| formula | case | theory | remark | result |
|---|---|---|---|---|
| Si(100)(2×1)-F, one F atop each dimer atom | etch step (*Ge)2SiF2 → the surface without it + SiF2(g) (SiF2 leaving; once the site has reacted with 1 F2; Ge in place of two of the site's Si neighbours), 1.18 nm² cell | rev-vdW-DF2//r2SCAN+rVV10 | r2SCAN+rVV10 missed its lab check on barriers; a higher saddle may lie on the way; the saddle covers only part of the step | ΔE‡ 2.04 eV; reverse activation energy from the adsorbed products 0.28 eV; effective barrier including desorption, defined as the largest rise from any state to a later state 2.21 eV |
| amorphous Ta2O5 with 4.7 OH per nm² | reaction HfCl4 → HfCl3* + Cl*, 1.27 nm² cell | HSE06-D3(BJ)//r2SCAN+rVV10 | r2SCAN+rVV10 missed its lab check on barriers; an unconfirmed saddle; one patch of a glass that a learned potential made; the slab has a lower form | transition-state energy relative to the adsorbed state 0.66 eV; TS energy relative to separated reactants -1.68 eV |
| α-cristobalite SiO2(101) surface with a single-silanol density of 4.9 nm⁻² | reaction O-Hf(NEtMe)3* → O-HfH(NEtMe)2* + MeN=CHMe (β-hydride elimination; following O-H* + Hf(NEtMe)4 → O-Hf(NEtMe)3* + HNEtMe; the grafted Hf is bonded to one O and one OH of the surface), 1.63 nm² cell | r2SCAN+rVV10 | not checked against measurements; the saddle may be that of another motion | forward reaction barrier, E_a,fwd 1.67 eV; reverse activation energy from the adsorbed products 0.42 eV; energetic span of the reaction path, desorption included (largest rise from any state to a later one) 2.30 eV |
| bare Cu(111) | reaction RuCp2 → C10H9Ru* + H* (by C-H scission; RuCp2 = bis(cyclopentadienyl)ruthenium), 0.88 nm² cell | optB88-vdW//r2SCAN+rVV10 | r2SCAN+rVV10 missed its lab check on barriers | transition-state energy relative to the adsorbed state 1.08 eV; TS energy relative to separated reactants 0.40 eV |
| TiN(111) capped by 1 ML O in the next-layer N positions, with one in three O bearing H | reaction H2 → H* + H*, 0.93 nm² cell | rev-vdW-DF2//r2SCAN+rVV10 | r2SCAN+rVV10 missed its lab check on barriers | transition-state energy relative to the adsorbed state 2.73 eV; TS energy relative to separated reactants 2.64 eV |
| β-phase Si3N4 (0001) surface functionalized with NH2 at 6.0 groups/nm² and NH at 6.0 groups/nm² | etch step (*N)2(*NH)SiF + NH3(g) → (*N)2SiF(NH2)···*NH2 (NH3 adding across the Si-N back bond (to *NH)), 1.50 nm² cell | HSE06-D3(BJ)//r2SCAN+rVV10 with a CCSD(T) cluster correction | r2SCAN+rVV10 missed its lab check on barriers; a higher saddle may lie on the way | ΔE‡ relative to the adsorbed reactants 2.49 eV; barrier height relative to the separated reactants 2.17 eV; activation energy of the reverse reaction 0.78 eV |
| bare Pt(111) | reaction Mo(CO)6 → Mo(CO)5* + CO*, 1.07 nm² cell | RPBE//r2SCAN+rVV10 | r2SCAN+rVV10 missed its lab check on barriers; a lower, reacted state exists; its electronic state is in doubt | transition-state energy relative to the adsorbed state 0.08 eV |
| clean MgO(100) | etch step Cl2(g) → Cl (on 1 Mg) + Cl (on 1 O) (Cl2 breaking its Cl-Cl bond), 1.41 nm² cell | r2SCAN+rVV10 | not checked against measurements; a lower path may exist | ΔE‡ relative to the adsorbed reactants 0.89 eV; barrier height relative to the separated reactants 0.15 eV; activation energy of the reverse reaction 0.20 eV |
| bare Ru(0001) | reaction C3H7O* → C3H6 + O* + H* at a full inhibitor layer of isopropanol (bound by iPrOH → C3H7O* + ½ H2; 3.8 per nm²), 1.57 nm² cell | rev-vdW-DF2//r2SCAN+rVV10 | r2SCAN+rVV10 missed its lab check on layers' densities and losses; the saddle may be that of another motion | activation energy (E_act) 1.11 eV |
| otherwise H-terminated Si(001)-(2×1) | reaction SnH3* → SnH* + H2(g) (elimination from an adsorbed fragment; the group's H leaves with one of its own H atoms) at the two atoms of one dimer (Ge-SnH3 and Ge-H), 2.36 nm² cell | ωB97M-V//r2SCAN+rVV10 with a CCSD(T) cluster correction | not checked against measurements; a higher saddle may lie on the way; the surface rearranged as it relaxed | forward reaction barrier, E_a,fwd 1.47 eV; reverse activation energy from the adsorbed products 0.94 eV |
| clean Ge(100)-p(2×2) with buckled dimers | reaction GeH4 → GeH3* + H*, 1.28 nm² cell | rev-vdW-DF2//r2SCAN+rVV10 | r2SCAN+rVV10 missed its lab check on barriers; a lower path may exist | transition-state energy relative to the adsorbed state 0.59 eV; TS energy relative to separated reactants 0.30 eV |
| (0001) face of 4H-SiC with a single OH on every outermost silicon | reaction O-H* + MoO2Cl2 → O-MoO2Cl* + HCl, 0.98 nm² cell | rev-vdW-DF2//r2SCAN+rVV10 | r2SCAN+rVV10 missed its lab check on barriers; a higher saddle may lie on the way; a lower path may exist; on the hexagonally stacked one of this polytype's two terraces | transition-state energy relative to the adsorbed state 0.73 eV; TS energy relative to separated reactants 0.40 eV |